Formula & Case & Functional & Remark & Result \\
\hline
a parallel bilayer of CdI2-type ZnBr2 on SnS2 in AbC AbC stacking & sites lettered from the bottom, anions in capitals, strained to a common lattice & r2SCAN+rVV10 & not checked against measurements & VBM with respect to the top-side vacuum level (at 0.32 of the way from Γ to M) -7.073 eV; layer-resolved VBM weight (layer 1, numbered bottom to top) 96 %; layer-resolved VBM weight (layer 2, numbered bottom to top) 4 %; CBM energy at the M point referenced to the top-surface vacuum level -5.097 eV; layer 1 contribution to the CBM (layers counted from the bottom) 98 %; layer 2 contribution to the CBM (layers counted from the bottom) 2 % \\
a bilayer of GaSe-type In2SeTe (Te-In-In-Se from the bottom) on GaSe-type In2SeTe (Se-In-In-Te from the bottom) in AbbA CbbC stacking & sites lettered from the bottom, anions in capitals & optB86b-vdW & not checked against measurements & energy of the valence band top measured from the vacuum level above -5.633 eV; E$_{CBM}$ − E$_{vac}$ (top side) -4.830 eV \\
a bilayer of ZrSSe (Se-Zr-S from the bottom) on ZrSe2 in AbC AbC stacking & sites lettered from the bottom, anions in capitals, strained to a common lattice & r2SCAN+rVV10 & not checked against measurements & energy of the valence band top at the Gamma point measured from the vacuum level above -5.853 eV; layer-resolved VBM weight (layer 1, numbered bottom to top) 99 %; layer-resolved VBM weight (layer 2, numbered bottom to top) 1 %; CBM energy at the M point referenced to the top-surface vacuum level -5.147 eV; layer 1 contribution to the CBM (layers counted from the bottom) 56 %; layer 2 contribution to the CBM (layers counted from the bottom) 44 % \\
antiparallel bilayer of GaSe-type InS on SnSe$_{2}$ in AbC AccA stacking & registry given bottom first, anions in caps, strained to a shared lattice constant a & optB86b-vdW & not checked against measurements & energy of the valence band top measured from the vacuum level above -6.153 eV; E$_{CBM}$ − E$_{vac}$ (top side) -5.414 eV \\
a bilayer of H-WSTe (Te-W-S from the bottom) on H-WSTe (S-W-Te from the bottom) in AbA BaB stacking & sites lettered from the bottom, anions in capitals & optB86b-vdW & not checked against measurements & energy of the valence band top measured from the vacuum level above -5.877 eV; E$_{CBM}$ − E$_{vac}$ (top side) -4.828 eV \\
bilayer of boron phosphide on WSSe (Se-W-S from the bottom) in AbA Cb stacking & registry given bottom first, anions in caps, strained to a shared lattice constant a & r2SCAN+rVV10 & not checked against measurements & VBM energy at K with the top-side vacuum level set to zero -5.371 eV; layer-resolved VBM weight (layer 1, numbered bottom to top) 15 %; layer-resolved VBM weight (layer 2, numbered bottom to top) 85 %; CBM at K vs. vacuum (top surface) -4.269 eV; layer 1 contribution to the CBM (layers counted from the bottom) 2 %; layer 2 contribution to the CBM (layers counted from the bottom) 98 % \\
an α-In2Se3-type monolayer of AlGaSe3 (Se-Al-Se-Ga-Se from the bottom) & the polar form is the one with its fourfold metal below, in the reversed form with its fourfold metal above, on the polar form's lattice & HSE06 on r2SCAN+rVV10 geometries & not checked against measurements & VBM with respect to the top-side vacuum level (at 0.24 of the way from Γ to M) -5.338 eV; energy of the conduction band bottom at the zone centre with the top-side vacuum level set to zero -3.308 eV \\
bilayer of GaSe-type GaInTe2 (Te-Ga-In-Te from the bottom) in AbbA BccB stacking & stacking sequence read from the bottom up, capital letters denote anions & optB86b-vdW & not checked against measurements & energy of the valence band top measured from the vacuum level above -5.248 eV; E$_{CBM}$ − E$_{vac}$ (top side) -4.424 eV \\
a bilayer of HfSSe (S-Hf-Se from the bottom) on HfS2 in AbC AcB stacking & sites lettered from the bottom, anions in capitals, strained to a common lattice & optB86b-vdW & not checked against measurements & energy of the valence band top measured from the vacuum level above -5.784 eV; E$_{CBM}$ − E$_{vac}$ (top side) -5.239 eV \\
SnSSe/SnS$_{2}$ van der Waals bilayer in AbC AbC stacking, upper SnSSe layer with S facing SnS$_{2}$, Se facing vacuum and Sn in between & registry given bottom first, anions in caps, strained to a shared lattice constant a & rev-vdW-DF2 with spin-orbit coupling & not checked against measurements & energy of the valence band top at the Gamma point measured from the vacuum level above -5.900 eV; layer-resolved VBM weight (layer 1, numbered bottom to top) 0.00 %; layer-resolved VBM weight (layer 2, numbered bottom to top) 100 %; CBM energy at the M point referenced to the top-surface vacuum level -5.267 eV; layer 1 contribution to the CBM (layers counted from the bottom) 36 %; layer 2 contribution to the CBM (layers counted from the bottom) 64 % \\
GaS multilayer of 4 layers stacked AbbA-CaaC-BccB-CbbC & stacking sequence read from the bottom up, capital letters denote anions & rev-vdW-DF2 & not checked against measurements & energy of the valence band top measured from the vacuum level above -5.911 eV; E$_{CBM}$ − E$_{vac}$ (top side) -4.159 eV \\
3-layer stack of α-In2Se3-type Ga2Se3 (fourfold side up) in AcBbA BaCcB CbAaC stacking & stacking sequence read from the bottom up, capital letters denote anions & DFT-LDA & not checked against measurements; rough, as the gap is nearly or fully closed & energy of the valence band top measured from the vacuum level above -3.997 eV; E$_{CBM}$ − E$_{vac}$ (top side) -4.017 eV \\